DFT results

compound & theory & remark & bond dissociation enthalpy at 298 K [kJ mol⁻¹] \\
\hline
the gas-phase reaction TiCl(OiPr)3 → TiCl(OiPr)2 + OiPr & CCSD(T)//PBE0-D3(BJ) & not checked against measurements & 419.3 \\
gas-phase reaction NbCl4(NEt2) → NbCl4 + NEt2 & CCSD(T)//PBE0-D3(BJ) & not checked against measurements & 261.0 \\